Computed values

r2SCAN+rVV10 gives Sn3O4 in P21/c (-1.5% uniaxial strain along [001]) a longest center-to-vertex distance in the O coordination polyhedron of 2.112 angstrom and an average Poisson strain of 0.661 %.
r2SCAN+rVV10 gives triclinic C₁₀HgMn₂O₁₀ in P1̄, no. 2 (pressure: 4.5 GPa) a longest center-to-vertex distance in the O coordination polyhedron of 1.147 angstrom and a (V − V0)/V0 of -15.49 %.